Simulation summary

- (101) face of low cristobalite (SiO2) bearing 4.9 F atoms per nm², etch step (*O)2SiF2 + HCl(g) → (*O)SiClF2 + *OH (HCl breaking the Si-O back bond; once the site has reacted with 1 HF), A_cell = 1.63 nm²: r2SCAN+rVV10 (remark: not checked against measurements) energy of adsorption before reaction (negative = favourable) -0.22 eV, energy of the product state with respect to the non-interacting reactants 0.32 eV, product energy relative to the separated reactants at the best site found -0.02 eV
- Cl-covered Si(110), reaction AsH3(g) + Cl* → AsH2* + HCl(g) (exchange with a surface group; the two bonds swap partners) at a surface Si atom, 1.25 nm² cell: HSE06-D3(BJ)//r2SCAN+rVV10 with a CCSD(T) cluster correction (remark: not checked against measurements; includes the strain of a crowded layer) pre-reaction adsorption energy (negative = energetically favorable) -0.18 eV, reaction energy from separated reactants to separated products 0.35 eV
- (100) surface of Si0.5Ge0.5 in the 2×1 reconstruction with one Cl at each end of every dimer, etch step (*Ge)(*Si)GeCl2 + Cl2(g) → (*Si)GeCl3 + *GeCl (Cl2 breaking the Ge-Ge back bond; once the site has reacted with 1 Cl2), at the Ge that starts bonded to Cl at 2.18, Cl at 2.27, Si at 2.44 and Ge at 2.52 Å, whose 2.52 Å bond breaks, 1.22 nm² cell: HSE06-D3(BJ)//r2SCAN+rVV10 (remark: not checked against measurements; includes the strain of a crowded layer; one random arrangement of the alloy) energy of adsorption before reaction (negative = favourable) -0.08 eV, energy of the product state with respect to the non-interacting reactants -1.76 eV
- β-Si3N4(0001) surface with 6.0 NH2 groups and 6.0 NH groups per nm², etch step (*N)2(*NH)SiF + H2O(g) → (*N)2SiF(OH)···*NH2 (H2O adding across the Si-N back bond (to *NH); biaxially strained by -4%), A_cell = 1.38 nm²: r2SCAN+rVV10 (remark: not checked against measurements) energy of adsorption before reaction (negative = favourable) -0.46 eV, energy of the product state with respect to the non-interacting reactants 0.65 eV